Simulation summary

| Formula | Symmetry | System | Method | Remark | Ionization energy [eV] |
|---|---|---|---|---|---|
| HfVO4 | C2/m | (100) surface, 18.1 Å film | DFT-PBEsol | - | 4.4 |
| beta-sodium gallate | - | (010) slab, 10.8 Å slab | PBEsol+D3 | - | 5.6 |
| potassium chromite | P63/mmc, hexagonal | (11-20) slab, 6.1 Å slab | DFT-r2SCAN | not the ground state | 1.9 |
| SnAlO3 | P-31m, trigonal | (10-11) slab, 10.8 Å slab | DFT-PBEsol | - | 6.7 |
| Ca2BaBr6 | P-31m, trigonal | (11-20) slab, 7.4 Å slab | DFT-HSE06 | - | 7.6 |
| Al2GaN3 | - | slab model of the (010) surface, ~14 Å slab cut parallel to {110} of the cubic parent structure, with B occupying the outermost Al sites | DFT-r2SCAN | - | 6.0 |
| Al2GaTe3 | C2/m, monoclinic | 2D sheet, 1-layer | HSE06+D3(BJ) | - | 5.4 |
| silicon ditelluride | - | 2D sheet | DFT (LDA) | - | 5.3 |
| InSbTe3 | Pnma | sheet, 1 layer | r2SCAN+rVV10+SOC | - | 5.0 |
| Ba2SiO2S2 | P21/m | (010) surface, 9.1 Å film | DFT-PBEsol | - | 5.6 |
| SrTeF6 | C2/m | (010) surface, 9.5 Å film | DFT-HSE06 | - | 7.1 |
| Zr2N2O | I4/mmm, tetragonal | (100) slab, 6.0 Å slab | DFT (LDA) | - | 4.9 |